Q: What does DFT-HSE06 give for a neutral As vacancy (site 3 of 3) in In5AlAs6 (P31m, #157) (36-atom cell)?
A: The computed widest gap near the Fermi level is 0.685 eV and the computed gap between filled and empty levels is 0.000 eV.

Q: What does mBEEF give for NbSn2S6 (P-31m, #162)?
A: The density of states within about 0.2 eV of the Fermi level is 0.230 states/eV per atom.

Q: What does SevenNet-l3i5 (machine-learned potential) give for Hf9Ta2NbO3 (P-3m1, #164) (remark: doubtful: the cell and its end members may not have kept one structure)?
A: The energy of mixing from Hf3NbO and Hf3TaO in the Pm-3m structure is -4.777 meV/atom.

Q: What does HSE12 give for a sheet of ScOBr?
A: The computed widest gap near the Fermi level is 5.312 eV and the computed gap between filled and empty levels is 5.312 eV.

Task: estimate the DFT (LDA) result for MnAsSe (P21/c).
Answer: density of states within about 0.4 eV of the Fermi level 0.693 states/eV per atom, spin polarisation near the Fermi level -47.08 % and largest spin moment on one atom 1.021 μB

Q: What does r2SCAN+D3(BJ)-ATM give for ZrTiZnGa (I-4m2, #119)?
A: The energy of formation is -0.4 eV/atom.

Q: What does r2SCAN+rVV10 give for Mo8CP3 (P422, #89)?
A: The volume is 13 Å³/atom.

Task: estimate the DFT-PBEsol result for the (10-10) surface of PtCu4Ga (P-3m1) (10.8 Å film).
Answer: work function 4.7 eV

Task: estimate the DFT-PBEsol result for Mo at the Hf position in HfTa2N (P4/nmm, #129) (1 in 8).
Answer: substitution energy 2.6 eV

Q: What does DFT-HSE06 give for N substituting for O in CsRb2IrO4 (I-4m2) (1 in 16)?
A: The computed widest gap near the Fermi level is 1.667 eV, the computed gap between filled and empty levels is 1.667 eV, the net spin moment of the cell is 7 μB and the largest spin moment on one atom is 0.972 μB.

Q: What does MS-B86bl give for Zr at the Al position (site 2 of 3) in FeAl6 (Cmcm, #63) (1 in 24) (remark: doubtful: it includes the strain energy of another functional's geometry)?
A: The substitution energy is -0.4 eV.

Task: estimate the DFT-PBEsol result for WP2 (Cmc21, #36).
Answer: density of states within about 0.4 eV of the Fermi level 0.181 states/eV per atom

Task: estimate the PET-OMat-S (machine-learned potential) result for InPd2SbBi (C2/m).
Answer: volume 23 Å³/atom

Q: What does DFT-PBEsol give for a neutral Mg vacancy (6-fold site) in Mg2Ge3O8 (P63mc) (26-atom cell)?
A: The net spin moment of the cell is 2 μB and the largest spin moment on one atom is 0.323 μB.

Q: What does DFT (LDA) give for a neutral Mo vacancy in Mo2P3 (P-6m2, #187) (35-atom cell)?
A: The density of states within about 0.4 eV of the Fermi level is 0.301 states/eV per atom.

Task: estimate the DFT-PBEsol result for Pt at the Cu position in CuBC4N4 (P-43m, #215) (1 in 4).
Answer: substitution energy 2.6 eV